Calculated properties

* D024 Pt3Zr (P63/mmc): r²SCAN + spin-orbit coupling (remark: The undoped crystal's own electrons and holes change the coefficient by 10 μV/K or more up to 10²⁰ per cm³ at 300 K, up to 10²¹ at 600 K and up to 10²¹ at 900 K, and the second set's often at heavier doping and lower temperature too. Those values, of which some even have their sign reversed, hang on the overlap, and on giving electrons and holes the same relaxation time) Seebeck coefficient at zero doping and T = 600 K -5 uV/K, Seebeck coefficient at zero doping and T = 900 K 2 uV/K
* Ba2Mg2Sb3 (C2/m): HSE06 + spin-orbit coupling Seebeck coefficient at zero doping and T = 300 K -4 uV/K
* Ge7Si25 (P1): HSE06 + spin-orbit coupling thermopower S (undoped, best-conducting direction, 600 K) 177 uV/K, intrinsic Seebeck coefficient along the second most conductive axis at 600 K -41 uV/K, intrinsic Seebeck coefficient along the second most conductive axis at 900 K 19 uV/K
* Mo2WTe6 (P3m1): r²SCAN + spin-orbit coupling (remark: The undoped crystal's own electrons and holes change the coefficient by 10 μV/K or more up to 10¹⁸ per cm³ at 600 K and up to 10¹⁹ at 900 K, and the second set's often at heavier doping and lower temperature too. Those values hang on the gap, and on giving electrons and holes the same relaxation time. r2SCAN usually makes a gap too narrow. HSE06 gives these bands a gap of 0.87 eV) Seebeck coefficient at zero doping and T = 300 K 93 uV/K, Seebeck coefficient at zero doping and T = 900 K -19 uV/K
* MgTiIrGa (F-43m): HSE06 + spin-orbit coupling Seebeck coefficient at zero doping and T = 900 K 417 uV/K
* Ga2SrAs2 (P2/m): r²SCAN + spin-orbit coupling (remark: The undoped crystal's own electrons and holes change the coefficient by 10 μV/K or more up to 10¹⁹ per cm³ at 900 K, and the second set's often at heavier doping and lower temperature too. Those values hang on the gap, and on giving electrons and holes the same relaxation time. r2SCAN usually makes a gap too narrow. HSE06 gives these bands a gap of 0.83 eV) thermopower S (undoped, best-conducting direction, 300 K) -45 uV/K
* HfAg4Te4 (I-42m): r²SCAN + spin-orbit coupling Seebeck coefficient at zero doping and T = 900 K 28 uV/K
* monoclinic ZnAs2: HSE06 + spin-orbit coupling thermopower S (undoped, best-conducting direction, 600 K) -6 uV/K
* 2H-WS2: r²SCAN + spin-orbit coupling (remark: The undoped crystal's own electrons and holes change the coefficient by 10 μV/K or more up to 10¹⁸ per cm³ at 900 K, and the second set's often at heavier doping and lower temperature too. Those values hang on the gap, and on giving electrons and holes the same relaxation time. r2SCAN usually makes a gap too narrow. HSE06 gives these bands a gap of 1.60 eV) Seebeck coefficient Sa of the undoped material at 600 K -168 uV/K
* stibnite Sb2S3: r²SCAN + spin-orbit coupling Seebeck coefficient at zero doping and T = 600 K -595 uV/K
* PdNb2Se2S4 (C2/m): r²SCAN + spin-orbit coupling (remark: The undoped crystal's own electrons and holes change the coefficient by 10 μV/K or more up to 10²¹ per cm³ at 300 K, up to 10²¹ at 600 K and up to 10²¹ at 900 K, and the second set's often at heavier doping and lower temperature too. Those values, of which some even have their sign reversed, hang on the overlap, and on giving electrons and holes the same relaxation time. r2SCAN can close a real gap) intrinsic Seebeck coefficient along the second most conductive axis at 300 K -10 uV/K
* Ba4P2O (Cmce): r²SCAN + spin-orbit coupling (remark: The undoped crystal's own electrons and holes change the coefficient by 10 μV/K or more up to 10¹⁸ per cm³ at 900 K, and the second set's often at heavier doping and lower temperature too. Those values hang on the gap, and on giving electrons and holes the same relaxation time. r2SCAN usually makes a gap too narrow. HSE06 gives these bands a gap of 1.58 eV) Seebeck coefficient at zero doping and T = 600 K -528 uV/K